Calculated properties

Crystal & Symmetry & Case & Functional & Remark & Result \\
\hline
HfIrGa & F-43m & constrained to the HfIrSn lattice & DFT-LDA & - & N(E) within ~0.2 eV of E_F 1.675 states/eV per atom; average electron speed at the Fermi level 2.150 10⁵ m/s \\
Sc5InN6 & Pmmm & - & r2SCAN meta-GGA & - & transverse elastic wave velocity in the polycrystal 5.445 km/s; elastic Debye temperature θ_D 789.7 K \\
YSc2GaO & P4/mmm & - & DFT (PBEsol) & - & single-crystal elastic constant C33 209.8 GPa; single-crystal elastic constant C44 50.97 GPa; free-carrier plasma energy averaged over all directions 3.834 eV; Drude ħω_p (ab-plane component) 3.765 eV; c-axis Drude plasma frequency 3.967 eV; ⟨ρλ⟩ (orientational average) 13.38 10⁻¹⁶ Ω m² \\
Al3P2Bi & P-4m2 & - & DFT (PBEsol) & - & bulk modulus B_0 68 GPa \\
TiMo7 & P4/mmm & under biaxial strain of -3% in the (001) plane & EAM (force field) & without LO-TO splitting & highest phonon wavenumber at q = 0 (without LO–TO splitting) 313 cm⁻¹ \\
CaCl4 & P-1 & - & DFT (PBEsol) & - & transverse elastic wave velocity in the polycrystal 1.778 km/s; elastic Debye temperature θ_D 199.7 K \\
W8Hg & I4/mmm & - & CHGNet 0.3.0 (machine-learned potential) & - & atomic volume 16 Å³ per atom \\
TiPtSi & P-62m & - & r2SCAN meta-GGA & - & mass per unit volume 10.11 g/cm3; nearest-neighbor distance averaged over all atoms 2.493 angstrom; unit cell dimension a 6.387 angstrom; c-axis length 3.778 angstrom; minimum pair distance r_min around Pt sites 2.395 angstrom \\
Sc3InGa2N6 & P3m1 & - & PET-OMAD-S (machine-learned potential) & - & single-crystal elastic constant C44 98.82 GPa; Poisson's ratio ν_H in the Hill approximation 0.252; polycrystalline longitudinal sound velocity 7.636 km/s; transverse elastic wave velocity in the polycrystal 4.397 km/s; elastic Debye temperature θ_D 657.5 K \\
ordered Hg0.25Zn0.75Te & Amm2 & - & HISS+SOC & - & calculated VBM–CBM gap 1.5 eV \\
Ca4Mg & I4/m & - & DFT (PBEsol) & - & frequency of the lowest Γ-point optical mode (negative values denote imaginary frequencies) 86.38 cm⁻¹ \\
Ag2CdSiSSe3 & Cm & - & SevenNet-0 (machine-learned potential) & - & formation energy per atom -0.4 eV per atom \\